Formula & Space group & Case & Functional & Result \\
\hline
AlGa$_4$In$_2$Sb$_7$ & R3m & biaxial ε$_∥$ = +4.5%, (11$\bar{2}$0) plane & DFT (PBEsol) & mean atomic volume 32.3 Å3/atom \\
anti-CdI2-type dititanium oxide & - & under +6.75% shear between [0001] and [1$\bar{1}$00] & DFT (PBEsol) & density of electronic states g(E) within roughly 0.2 eV on either side of the Fermi level 0.405 states/eV per atom; average v$_F$ 3.452 10⁵ m/s; strain energy 16.74 meV per atom; shear component of the stress tensor 5.894 GPa \\
LaY4LuO9 & Cm & - & ωB97X & theoretical smallest direct gap 10.80 eV \\
Au$_3$CuMn & C2/c & - & HSE06 hybrid DFT & theoretical energy gap 0.00 eV \\
Lu3AlO6 & Cmc21 & - & HSE06 hybrid DFT & formation energy from the elements -3.58 eV per atom \\
Al$_5$CoCu & R3m & - & DFT (PBEsol) & density of electronic states g(E) within roughly 0.2 eV on either side of the Fermi level 0.431 states/eV per atom; spin polarisation in the vicinity of the Fermi level -13.48 %; largest local magnetic moment (spin contribution) 0.519 μB \\
Ca$_3$O$_4$Pb & Pm$\bar{3}$m & - & DFT (PBEsol) & incompressibility 110 GPa \\
Mg$_3$Pb$_3$Se$_2$Te$_4$ & P3m1 & constrained to the Mg$_3$Cd$_3$Se$_2$Te$_4$ lattice & DFT (PBEsol) & theoretical energy gap 0.55 eV \\